First-principles data

| Crystal | Symmetry | Theory | VRH shear modulus G [GPa] | E$_{Hill}$ [GPa] | Poisson's ratio (Voigt–Reuss–Hill average) | Isotropic aggregate V$_P$ [km s⁻¹] | Polycrystalline transverse sound velocity [km s⁻¹] | θ$_D$^el [K] |
|---|---|---|---|---|---|---|---|---|
| Ni2PtPd | Pmmm | SevenNet-0 (machine-learned potential) | 63.18 | 172.8 | 0.367 | 4.806 | 2.202 | 311.4 |